At the GGA-PBEsol level, trigonal Cr3Ta3C2N4 (P3m1) shows an electronic DOS in a window of about ±0.4 eV centered on the Fermi energy of 0.552 states/eV per atom, a spin polarization near EF of 27.19 % and a largest local spin magnetic moment μ_spin of 2.357 Bohr magnetons.

At the WC level, trigonal Al3Ni2Ru4Ti3 (P-3m1) (P-3m1 configuration, 67% heteroatomic pairs) shows an electronic DOS in a window of about ±0.4 eV centered on the Fermi energy of 0.488 states/eV per atom.

According to mBEEF, monoclinic Ti2AsPSe8 (C2/m) has an electronic DOS in a window of about ±0.4 eV centered on the Fermi energy of 0.338 states/eV per atom.

According to r²SCAN, orthorhombic Ga6Ni5Mn (Immm) (-2% (001) biaxial strain) (remark: not the ground state; doubtful: it relaxed to a cell whose proportions differ from the given one's by over 8%) has an electronic DOS in a window of about ±0.4 eV centered on the Fermi energy of 0.467 states/eV per atom, a spin polarization near EF of -15.37 %, a largest local spin magnetic moment μ_spin of 3.307 Bohr magnetons, a strain energy per atom of 7.387 meV/atom and a mean in-plane stress σ∥ (positive = tensile) of -4.980 GPa.

According to r²SCAN, FeBiO4 (I41/a) (at 6 GPa) has an electronic DOS in a window of about ±0.4 eV centered on the Fermi energy of 0.216 states/eV per atom, a spin polarization near EF of 41.33 % and a largest local spin magnetic moment μ_spin of 2.749 Bohr magnetons.

At the HSE level, tetragonal Pd6ZnHf (P4/mmm) (remark: doubtful: the average over energy may be far from the value at the Fermi level itself, and can even change the other way) shows an electronic DOS in a window of about ±0.4 eV centered on the Fermi energy of 0.444 states/eV per atom.

According to r2SCAN+D3(BJ), orthorhombic W3TaSe8 (Imm2) has an electronic DOS in a window of about ±0.4 eV centered on the Fermi energy of 0.255 states/eV per atom.

At the optPBE-vdW level, orthorhombic CdZnNi8Mg6 (Cmmm) shows an electronic DOS in a window of about ±0.4 eV centered on the Fermi energy of 0.432 states/eV per atom.

According to HSE06+D3(BJ), PtSn2Nb2S10 (P-3m1) (at 2 GPa) has an electronic DOS in a window of about ±0.4 eV centered on the Fermi energy of 0.201 states/eV per atom.

According to TM, HfRhP (Pnma) (+1.5% biaxial strain in the (001) plane) has an electronic DOS in a window of about ±0.4 eV centered on the Fermi energy of 0.233 states/eV per atom.

At the AM05 level, orthorhombic PbSnIn2Ag8Sb4 (Cmmm) (remark: doubtful) shows an electronic DOS in a window of about ±0.4 eV centered on the Fermi energy of 0.355 states/eV per atom.

According to r2SCAN+D3(BJ), ZrTaSn2S8 (P2/m) (on the lattice of ZrTaSn2Se8) has an electronic DOS in a window of about ±0.4 eV centered on the Fermi energy of 0.214 states/eV per atom.